DFT results

## amorphous In-Ga-Zn-O (In:Ga:Zn = 10:1:1), O atom (bonded to 3 In and 1 Zn; 3.25 Å from the defect) at an O vacancy holding two H (charge 0; as two H on metals; the missing O was bonded to 2 In and 1 Ga; nearest metals In at 1.8 Å, In at 2.1 Å, Ga at 2.9 Å, In at 3.2 Å and In at 3.5 Å)
HSE06 on r2SCAN geometries results
remark: such values missed their lab check; a learned potential made the glass
¹⁷O C_Q: -2.03 MHz

## monoclinic HfO2 (-111) surface after fluorination (18.3 × 10¹⁴ F atoms/cm²), surface Hf atom (bonded to 3 O and 4 F, and to O of the adsorbate; 2.2 Å below the adsorbate-free surface's top heavy atom) beside intact adsorbed dicobalt hexacarbonyl tert-butylacetylene, coverage 0.76 per nm²
r2SCAN ΔSCF on r2SCAN+rVV10 geometries results
remark: its lab check passed, but had no case like this; the surface is metastable, as it has a lower form; its calibration, in a metal, may not carry over; a bond of the surface opens; less sure, as electrons probably drifted into a level that the hole pulls down; less sure for a transition metal in a compound
BE(Hf 4f7/2) relative to E_vac of the surface prior to adsorption (single-line experimental calibration): 24.67 eV

## zinc-blende SiGe, Si-site Se, an ordered alloy, charge +1, spin 1/2, about Td symmetry, nucleus: Ge with 4 Si at 2.40 Å, 3.93 Å from the atom with the most spin, mean of 12 alike
PBEsol on HSE06 geometries results
remark: the isotropic part lacks core polarization
isotropic hyperfine coupling A_iso of the ⁷³Ge nucleus: -1.75 MHz
⁷³Ge axial hyperfine parameter b (defined by A∥ = a + 2b): -0.10 MHz

## α-aluminum(III) oxide (R-3c), O-site F adjacent to Al-site Zr, charge +1, spin 1/2, about C1 symmetry, nucleus: F with 2 Al at 1.79 to 1.98 Å and 1 Zr at 2.12 Å, part of the defect, 2.12 Å from the atom with the most spin
DD-PBE0 on HSE06 geometries results
a_iso(¹⁹F): 143 MHz
anisotropic ¹⁹F hyperfine constant b (A∥ = a + 2b): 56.5 MHz
spin-up minus spin-down electron count in the atom's Voronoi cell: 0.075 electrons

## hafnium zirconate (Pc), Hf-site Mg adjacent to a missing O atom, on the O site with 2 Hf + 1 Zr neighbours at a mean 2.11 Å, net spin 0 μB at charge +2 and 1 μB at charge +1
HISS results
remark: a lower electronic state was found; one charge is never the lowest (negative U); one vibration describes it poorly; the carrier changes its orbital on the way; from an extrapolated curve; such barriers missed their lab check, and real ones can be far lower
classical e⁻ capture barrier (CCD curve crossing, q_initial = +2): 0.01 eV

## single Sc-for-Si substitution 4.6 Å deep in the Si/Ti-terminated C54-TiSi2(131) slab, axes a < b < c
rev-vdW-DF2 results
z(Sc) − z(top atoms of clean surface): -4.47 Å
displacement Δr of Sc from its nominal lattice site: 0.11 Å
nearest-neighbor Sc–Si distance: 2.66 Å
nearest-neighbor Sc–Ti distance: 2.67 Å
Bader effective charge of Sc: 1.14 e
max. host atom displacement: 0.22 Å

## amorphous indium zinc oxide with an atomic In:Zn ratio of 1:2, O atom (neighbours Zn at 1.87 Å (which has 3 O), Zn at 1.99 Å (4 O), Zn at 2.00 Å (4 O), Zn at 2.03 Å (4 O); 2.8 Å from the defect) at an O vacancy (charge +2; the missing O was bonded to 1 In and 3 Zn; nearest metals Zn at 1.6 Å, Zn at 2.2 Å, Zn at 2.2 Å, In at 3.2 Å and In at 3.3 Å)
r2SCAN ΔSCF results
remark: not checked against measurements; a learned potential made the glass; includes a lasting rearrangement of the glass; without the cell's charged background, about 0.2 eV higher per unit of positive charge
O 1s BE shift vs. mean O BE of the defect-free film: 1.01 eV

## amorphous gallium zinc oxide with an atomic Ga:Zn ratio of 1:2, Zn atom (neighbours O at 1.93, 2.00 and 2.01 Å; H at 1.82 Å; nearest metal Ga at 2.92 Å; 1.56 Å from the defect) at an O vacancy holding one H (charge 0; as H on metal; the missing O was bonded to 2 Ga and 1 Zn; nearest metals Zn at 1.6 Å, Ga at 2.0 Å, Ga at 2.6 Å, Ga at 3.2 Å and Zn at 3.2 Å)
LAK on r2SCAN geometries results
remark: a learned potential made the glass; it may ionize in a larger cell; this form is never the stable one in HSE06
s contribution to the local spin moment in the PAW sphere: 0.004 electrons
p contribution to the atom's net spin in its projector augmented-wave (PAW) sphere: 0.003 electrons
local d spin magnetization in the PAW sphere: 0.001 electrons

## one Pd adatom on a bare (010)-oriented NiSi surface (Pnma cell with its shortest axis along b)
RPBE results
remark: the same calculation in r2SCAN+rVV10 missed its lab check on barriers; probably depends on the cell's size; the thin slab distorts; the surface is metastable, as it has a lower form
E_d (hopping, easiest direction): 0.425 eV

## cubic nickel disilicide (Fm-3m), Ni-site Co, rich limits set by the pure elements or spontaneous vacancies, ignoring other compounds
optB86b-vdW on r2SCAN geometries results
remark: not checked against measurements
dissolution energy of Co from bulk Co (Ni-rich): -0.65 eV
dissolution energy of Co from bulk Co (Si-rich): -1.63 eV

## YAG (yttrium aluminium garnet), Al-site Au, on the 24d site with 4 O neighbours at a mean 1.77 Å
HSE06 results
remark: spin-orbit coupling matters here, and is left out; less sure for a partly filled d or f shell; the host's gap may be too narrow
(0/+1) thermodynamic transition level above the valence band edge: 1.45 eV
(0/+1) thermodynamic transition level below the conduction band edge: 4.84 eV
(−1/0) thermodynamic transition level above the valence band edge: 2.94 eV
(−1/0) thermodynamic transition level below the conduction band edge: 3.35 eV
(−2/−1) thermodynamic transition level above the valence band edge: 3.50 eV
(−2/−1) thermodynamic transition level below the conduction band edge: 2.79 eV

## amorphous In-Ga-Zn-O (In:Ga:Zn = 2:3:1), O atom (bonded to 2 In and 1 Ga; to 2 In, 1 Ga and 1 Zn without the defect; 3.37 Å from the defect) at interstitial H (charge +1; as a hydroxyl; nearest metals Ga at 2.6 Å, Zn at 2.6 Å, In at 2.7 Å, In at 2.7 Å and In at 2.7 Å)
HSE06 on r2SCAN geometries results
remark: such values missed their lab check; a learned potential made the glass; the structure isn't a minimum in HSE06; includes a lasting rearrangement of the glass
¹⁷O C_Q: 3.66 MHz

## N replacing O, plus added H, near the interface of an amorphous Al2O3 layer on amorphous InGaZnO4, 2.7 Å into the amorphous Al2O3 from interface 1
HSE06 results
remark: one site in one model; the passivant doesn't stay bonded at the defect; its depth differs with its charge
M_tot (spin) for charge state +5: 1 μ_B
maximum on-site spin moment from Hirshfeld partitioning, on N, charge state +5: 0.49 μ_B

## reaction Al(N(CH3)2)3* + ZrF4* → Al(N(CH3)2)3F* + ZrF3* on Al-terminated D023-ZrAl3(110)
r2SCAN+rVV10//rev-vdW-DF2 results
remark: this method puts whole depositions too far uphill
reaction energy with each species adsorbed separately: 0.97 eV

## ferroelectric t-BaTiO3(001) (P4mm) between (001)-oriented platinum plates with no voltage across them, 17 cation planes thick, ending in TiO2, fcc Pt strained to fit the film, abrupt single-domain model, with Sn in place of all the outermost cations at its top interface, polarized toward the top interface
r2SCAN+rVV10 results
remark: not checked against measurements
out-of-plane zero-field polarization of the structure at the film center: 42.5 μC cm⁻²
electric displacement field at the center of the film: 44.3 μC cm⁻²
out-of-plane lattice strain in the center of the film relative to bulk under the same in-plane strain: 0.9 %
mean bulk cation–anion polar displacement along the out-of-plane direction: 0.14 Å

## C replacing O, plus added H, near the interface of an amorphous Al2O3 layer on amorphous In3GaZn2O8, 5.3 Å into the amorphous In3GaZn2O8 from interface 1
r2SCAN results
remark: one site in one model; includes a wider rearrangement of the stack; its depth differs with its charge; not checked against measurements
binding energy with respect to atomic H (positive = exothermic binding), q = +4 → +4: -0.80 eV

## amorphous In-Ga-Zn-O (In:Ga:Zn = 4:1:1), O atom (bonded to 3 In and 1 Zn; 2.65 Å from the defect) at an O vacancy holding two H (charge 0; as two H on metals; the missing O was bonded to 3 In; nearest metals In at 2.1 Å, In at 2.2 Å, In at 2.2 Å, In at 3.0 Å and In at 3.4 Å)
HSE06 on r2SCAN geometries results
remark: such values missed their lab check; a learned potential made the glass
¹⁷O C_Q: -1.49 MHz

## Mg in place of one Si atom in the top plane of the Si/Ti-terminated TiSi(210) surface, axes b < c < a
rev-vdW-DF2 results
z(Mg) − z(top atoms of clean surface): 0.73 Å
displacement Δr of Mg from its nominal lattice site: 0.73 Å
nearest-neighbor Mg–Si distance: 2.66 Å
nearest-neighbor Mg–Ti distance: 2.87 Å
Bader effective charge of Mg: 0.64 e
max. host atom displacement: 0.14 Å

## hydroxylated low-cristobalite SiO2(101) with 4.9 non-geminal silanols per nm², etch step H(g) → H (on its neighbour O), with none of the surface's bonds parted, though O-Si is stretched to 2.3 Å (the first reaction of H• near the Si-O back bond of (*O)2(*S)SiF; S in place of one of the site's O neighbours), 1.63 nm² cell
HSE06-D3(BJ)//r2SCAN+rVV10 results
remark: not checked against measurements
energy of adsorption before the reaction step (negative if bound): -0.04 eV
reaction energy referenced to the separated reactants: 0.82 eV

## ferroelectric t-PbTiO3(001) (P4mm) between (001)-oriented rhodium plates with no voltage across them, 16 cation planes thick, ending in TiO2 below and PbO above, fcc Rh strained to fit the film, abrupt single-domain model, polarized toward the top interface
TASK on r2SCAN+rVV10 geometries results
remark: not checked against measurements
out-of-plane electric field in the film (negative when opposite to the polarization): -0.2 MV/cm

## rhombohedral platinum cobaltate (R-3m), (0001) surface, delafossite structure, 17.8 Å slab, relaxed in the 1×1 cell, cut between atomic planes 2.00 Å apart, with O outermost on one side and Pt on the other, on the side cut with O outermost, for the outermost O atom
r2SCAN results
remark: r2SCAN probably overstates the clean faces' magnetism
out-of-plane displacement Δz from the bulk site (positive outward): -0.05 Å
magnitude of the lateral shift from the unrelaxed bulk position: 0.01 Å
q_Bader: -0.81 e
shortest oxygen-cobalt distance: 1.853 Å
atomic magnetic moment: 0.12 μ_B

## boron and yttrium co-doped AlN, hexagonal BN-like polymorph with planarity enforced, 4.17% and 4.17% of cation sites respectively, stress-free, one quasi-random Al44B2Y2N48 cell
r2SCAN+rVV10 results
remark: not checked against measurements
energy relative to the wurtzite phase: 261.8 meV per formula unit

## hexagonal dipalladium silicide (P-62m), Cd interstitial
RPBE on r2SCAN geometries results
remark: not checked against measurements
dissolution energy of Cd, referenced to bulk Cd: 0.66 eV

## a-HfO2 between two TaN(001) contacts (4.8 extra O/nm²), O atom (bonded to 2 Hf at 2.01 to 2.18 Å and 1 Ta at 2.03 Å; 2.2 Å from the defect's centre; 2.1 Å into the amorphous HfO2 from the electrode's outer plane) at interstitial H (1.8 Å into the amorphous HfO2 from the electrode's outer plane) in a stack
LAK ΔSCF on r2SCAN geometries results
remark: atoms' shifts narrowly missed their lab check; one small model of the interface; the stack has a lower, rebuilt form; the oxide's binding energies are probably too high
Fermi-level-referenced O 1s binding energy (calibrated with one measured line): 530.28 eV